Simulation summary

Task: estimate the DFT-r2SCAN result for a (021)-oriented surface of YPdZn2 intermetallic [Cmcm, #63] (outermost layer Y, subsurface Zn).
Answer: surface energy 1.4 J/m2

Task: estimate the r²SCAN with HSE06 band edges result for chlorine on the oxygen site in o-P2O5 (Wyckoff site 16b, x = 0.08, y = 0.31, z = 0.02, growth conditions minimizing the defect formation energy) (remark: further charges may be stable).
Answer: formation energy with Fermi level in mid gap 1.20 eV

Q: What does DFT-r2SCAN give for a (110)-oriented surface of terbium copper antimonide (Tb3Cu3Sb4) [I-43d, #220] (outermost layer half a plane of TbCu, subsurface Sb, from the bulk band edges) (remark: 4f levels left out)?
A: The ionization energy is 3.8 eV.

Q: What does DFT-r2SCAN give for a (100)-oriented surface of bismuth scandium oxide (BiScO3) [C2/m, #12] (outermost layer O, subsurface Bi)?
A: The outer atoms move out from slab middle (O) is -0.13 Å.

Task: estimate the r²SCAN+rVV10 with HSE06 band edges result for tellurium on the iodine site in scandium iodide (ScI3) [R-3, #148] (under the most favorable growth conditions for the defect).
Answer: formation energy with Fermi level at valence band top (charge +3) 1.32 eV, formation energy with Fermi level at valence band top (charge +2) 0.82 eV, formation energy with Fermi level at valence band top (charge +1) 0.67 eV, formation energy with Fermi level at valence band top (charge 0) 1.28 eV and formation energy with Fermi level at valence band top (charge -1) 2.66 eV

Q: What does r²SCAN+rVV10 give for a (010)-oriented surface of calcium magnesium antimonide (Ca2MgSb2) [Cmc2_1, #36] (outermost layer Ca, subsurface Sb)?
A: The outer atoms move out from slab middle (Ca) is -1.67 Å.

Q: What does DFT-HSE06 give for Al on Ga's site next to Cd on Ga's site in wurtzite GaN [P63mc]?
A: The binding energy (positive if they attract) (Fermi level at the valence band's top) is 0.05 eV, the binding energy (positive if they attract) (Fermi level at mid-gap) is 0.06 eV, the binding energy (positive if they attract) (Fermi level at the conduction band's bottom) is 0.06 eV and the binding energy (positive if they attract) (between neutral defects) is 0.05 eV.

Q: What does DFT-HSE06 give for a (010)-oriented surface of magnesium tin telluride (MgSn5Te6) [C2/m, #12] (outermost layer Sn2Te2, subsurface MgSnTe2, from the bulk band edges)?
A: The electron affinity is 4.1 eV.

Task: estimate the r²SCAN with HSE06 band edges result for nickel on the bismuth site in barium bismuth oxide (Ba2Bi2O5) [P2_1/c, #14].
Answer: transition level above valence band (+3/+1) 0.39 eV, transition level below conduction band (+3/+1) 2.54 eV, transition level above valence band (+1/0) 0.75 eV, transition level below conduction band (+1/0) 2.19 eV, transition level above valence band (0/-1) 1.35 eV and transition level below conduction band (0/-1) 1.59 eV

Task: estimate the r²SCAN with HSE06 band edges result for magnesium on the copper site in delafossite YCuO2 [R-3m, #166].
Answer: unpaired electrons (charge +1) 0.00, unpaired electrons (charge 0) 1, unpaired electrons (charge -1) 0.00, unpaired electrons (charge -2) 1 and unpaired electrons (charge -3) 0.00

Q: What does r²SCAN with HSE06 band edges give for Zn vacancy in BaZnPF [P4/nmm] (remark: further charges may be stable)?
A: The transition level above valence band (+2/0) is 0.13 eV, the transition level below conduction band (+2/0) is 1.10 eV, the transition level above valence band (0/-2) is 0.25 eV and the transition level below conduction band (0/-2) is 0.97 eV.

Task: estimate the DFT-r2SCAN result for the (100) surface of Ca2MnAlO5 [Ima2] (ending in O over Mn and, on the other side, ending in Ca over O).
Answer: mean surface energy 1.73 J/m² and mean tensile surface stress averaged over directions 1.5 N/m

Task: estimate the r²SCAN+rVV10 on a learned potential's paths result for migration of the potassium interstitial in potassium sulfide (K2S3) [Cmc2_1, #36] (ion charge: 1, path: the easiest that leads in all three directions).
Answer: migration barrier in all three directions 0.77 eV

Task: estimate the DFT-r2SCAN result for a (101)-oriented surface of potassium rhodium phosphide (KRh2P2) [I4/mmm, #139] (outermost layer half a plane of K, subsurface Rh).
Answer: outer atoms move out from slab middle (K) 0.01 Å

Task: estimate the DD-RSH-CAM result for Al on C's site in C [Fd-3m].
Answer: transition level above valence band (+1/0) 0.40 eV, transition level below conduction band (+1/0) 5.17 eV, transition level above valence band (0/-1) 1.17 eV and transition level below conduction band (0/-1) 4.40 eV

Q: What does DFT-r2SCAN give for a dilute Sn solute in B2 RhAl [Pm-3m] (remark: it replaces Al)?
A: The heat of solution at saturation is 1.10 eV and the change of volume is 8.0 Å³ per solute atom.

Task: estimate the r²SCAN+rVV10 result for a configurationally random alloy of CdSnxSi1−xP2 (x = 0.9) [I-42d, #122].
Answer: formation energy -0.2 eV/atom

Q: What does DFT-r2SCAN give for a (010)-oriented surface of CuPO3F [P-1, #2] (outermost layer half a plane of O, subsurface CuO, F, P, O, half a plane of O and F)?
A: The filled surface states above valence top is 0.10 eV and the tensile surface stress averaged over directions is 0.6 N/m.

Q: What does DFT-HSE06 give for fluorine on the sulfur site in tetragonal AgGaS2?
A: The transition level above valence band (+1/-1) is 1.88 eV and the transition level below conduction band (+1/-1) is 0.37 eV.

Q: What does DFT-r2SCAN give for a (100)-oriented surface of antiperovskite Sc3SnC (outermost layer ScSn, subsurface Sc2C and, on the other side, outermost layer Sc2C, subsurface ScSn)?
A: The mean surface energy is 1.37 J/m² and the mean tensile surface stress averaged over directions is 1.9 N/m.

Task: estimate the DFT-HSE06 result for the gallium–vacancy complex (Ga_Al–V_O) in theta-Al2O3.
Answer: binding energy (positive if they attract) (Fermi level at mid-gap) 1.24 eV, binding energy (positive if they attract) (Fermi level at the conduction band's bottom) 1.64 eV and binding energy (positive if they attract) (between neutral defects) 1.28 eV

Task: estimate the DFT-HSE06 result for the zinc–zinc complex (Zn_Cu–Zn_Cu) in copper oxide (Cu2O) [Pn-3m, #224].
Answer: binding energy (positive if they attract) (Zn_Cu(+1) + Zn_Cu(+1) → Zn_Cu–Zn_Cu(+2)) -0.36 eV, binding energy (positive if they attract) (Zn_Cu(0) + Zn_Cu(+1) → Zn_Cu–Zn_Cu(+1)) 0.28 eV and binding energy (positive if they attract) (Zn_Cu(0) + Zn_Cu(0) → Zn_Cu–Zn_Cu(0)) 0.88 eV

Task: estimate the DFT-r2SCAN result for a (100)-oriented surface of samarium silver arsenide (SmAgAs2) [P4/nmm, #129] (outermost layer SmAgAs2, subsurface SmAgAs2).
Answer: surface energy 1.2 J/m2

Task: estimate the DFT-r2SCAN result for a (011)-oriented surface of monoclinic CuNb2O6 [P2_1/c, #14] (outermost layer O, subsurface O and O).
Answer: empty surface states below conduction bottom 0.33 eV and tensile surface stress averaged over directions -0.7 N/m

Task: estimate the r²SCAN+rVV10 with HSE06 band edges result for magnesium on the indium site in indium bromide (InBr3) [R-3, #148] (remark: further charges may be stable).
Answer: emission width at 300 K (electron capture at charge 0) 0.61 eV

Task: estimate the r²SCAN+rVV10 result for In2ZrI6 [R-3].
Answer: formation energy -0.8 eV/atom

Task: estimate the DFT-HSE06 result for a (100)-oriented surface of CaScS2F [P4/nmm, #129] (outermost layer CaScS2F, subsurface CaScS2F, from the bulk band edges).
Answer: electron affinity 5.8 eV

Q: What does DFT-r2SCAN give for Si2ON2 [Cmc21]?
A: The energy above hull is 0.0 meV/atom, the cohesive energy is 6.18 eV/atom and the density is 2.80 g/cm³.
Experiment gives Si2ON2 (Cmc21) a density of 2.81 g/cm³ (orthorhombic, theoretical density).

Q: What does r²SCAN+rVV10 with HSE06 band edges give for sulfur on the arsenic site in barium gallium arsenide (BaGa2As2) [P2_1/c, #14] (at (0.29, 0.11, 0.97) on a 4e lattice site) (remark: further charges may be stable)?
A: The emission width at 300 K (hole capture at charge -1) is 0.46 eV.

Task: estimate the r²SCAN with HSE06 band edges result for tellurium on the antimony site in arsenopyrite-type RhSb2 (4e (0.35, 0.64, 0.13), under optimal growth conditions for forming this defect).
Answer: formation energy with Fermi level at valence band top (charge +1) 0.07 eV and formation energy with Fermi level at valence band top (charge 0) 0.18 eV

Task: estimate the DFT-HSE06 result for K migration by the interstitial mechanism in GaSb (zinc-blende, charge +1).
Answer: migration barrier (in all three dimensions) 1.49 eV

Q: What does DFT-r2SCAN give for a neutral phosphorus-site vacancy in titanium phosphide (TiP) [P6_3/mmc, #194] (2c site (1/3, 2/3, 0.25), P-rich conditions)?
A: The formation energy is 3.6 eV.